DFT results

crystal; space group; system; functional; γ_surf [J/m2]
AgAuPdSn; Pmn21; (100) surface, 9.4 Å film; GGA-PBEsol; 0.90